a tunnelling model on HSE06+SOC predicts that Ga_Si at the a-Co₀.₅₀Si₀.₅₀/Si contact (plane 3, site 4, 4 Si neighbours, sample 3) has a log10 of the contact resistivity in Ω cm² of -9.28.

r2SCAN (VASP) gives Co Σ11(113) GB + N_i (site 1, 2× supercell) a segregation energy per defect of -0.577 eV and a boundary energy of 0.111 J/m².

r2SCAN (VASP, unrelaxed) predicts that sulfur incorporated in the film on the Si site surrounded by 2 Ti and 4 Si atoms (site 1) in wide sample 2 of silicon contacted with amorphous Ti₀.₅₀Si₀.₅₀ has a segregation energy from the bulk of -1.45 eV and a shift of the electron barrier of -0.0107 eV.

r2SCAN (our DFT code, on a learned potential's structure) predicts that the Σ5(310) GB of Cu with the loose-site Cu atom replaced by S has a specific resistance of 0.9028 fΩ m².

r2SCAN meta-GGA predicts that a (11-22) ruthenium grain boundary with sulfur in interstice 1 and the compressed host atom removed has a segregation energy per defect of -1.56 eV, a boundary energy of 0.577 J/m² and an excess volume of 0.813 Å.

PET-MAD (a learned potential) gives a Σ3(112) grain boundary in Cu with C in hole 1 and C in hole 2, in a 2-fold cell a segregation energy per defect of -0.536 eV, a boundary energy of 0.106 J/m² and an excess volume of 0.442 Å.

HSE06 (VASP, free layers: 2, layers: 4) gives oxygen on the (111) face of rhodium a O adsorption energy at 1/4 ML of -2.04 eV, a O adsorption energy from 1/4 to 1/2 ML of -1.60 eV and a change in work function at 1/4 ML of 1.08 eV.

HSE06 (CP2K, on a learned potential's structure) gives P hopping along Si²⁺-O-Ge(for Si²⁺) at a Si(001)/SiO2 interface, model B (across 7: Si-O-Si 137°) an energy change in the hop of -0.650 eV and a migration barrier of 0.659 eV.